Computed values

Ti2CoAl2 in I4mm was studied in MACE-MPA-0 (machine-learned potential), where its E_form equals -0.45 eV atom⁻¹.

USbSe in P4/nmm was studied in BEEF-vdW (remark: doubtful: it includes the strain energy of another functional's geometry), where its E_form equals -0.86 eV atom⁻¹.

LaAgIn3 in I4mm was studied in r2SCAN meta-GGA, where its density equals 7.668 g/cm^3, its mean NN distance equals 2.857 Å, its unit-cell parameter a equals 4.590 Å, its c-axis lattice parameter equals 12.15 Å and its mean nearest-neighbour (NN) distance of silver for a coordination number of 5 equals 2.747 Å.

La2VWN4 in P4/mmm (superlattice with 1/1 periodicity) was studied in DFT (PBEsol), where its bulk modulus equals 195 GPa.

TiNb in P-6m2 (3 + 3 superlattice) was studied in MS-B86bl, where its density of states within about 0.4 eV of the Fermi energy equals 1.362 states/eV per atom.

Within HSE06 hybrid DFT, Sr2CuBi in Fm-3m is found to have a computed band gap Eg of 0.25 eV.

Within PET-OMAD-S (machine-learned potential), K2AlInSb2 in Cm (superlattice with 1/1 periodicity) is found to have an isotropic shear modulus μ (Hill approximation) of 8.37 GPa, a modulus of elasticity (Hill average) of 22.33 GPa, a maximum zone-centre vibrational frequency of the computational cell of 259.5 cm⁻¹, an isotropic Poisson ratio (VRH) of 0.334, a speed of sound (longitudinal, polycrystalline) of 2.971 km/s and a vt (polycrystal) of 1.482 km/s.

Ga3P2As in I-4m2 was studied in DFT (PBEsol), where its harmonic mean of the directional hole effective masses equals 0.166 m₀.